Computed values

Within HSE06 ΔSCF on r²SCAN+rVV10 geometries, a surface Hf atom (bonded to 6 O, and to I of the adsorbate; 3.1 Å below the adsorbate-free surface's top heavy atom) beside intact adsorbed HfI4 on amorphous HfO2 with 6.7 OH per nm² (coverage 0.84 per nm²) (remark: its lab check passed, but had no case like this; one small patch, and a learned potential made the glass; less sure for a transition metal in a compound) is found to have a core-level Hf 4f7/2 binding-energy shift (relative to the substrate's own line) of 0.44 eV.